- barium bismuth oxide (Ba10Bi4O3) (I4/mmm, no. 139): r2SCAN+rVV10 formation energy -1.7 eV/atom
- Sb3O4F (P2/c, no. 13): DFT-r2SCAN formation energy -1.6 eV/atom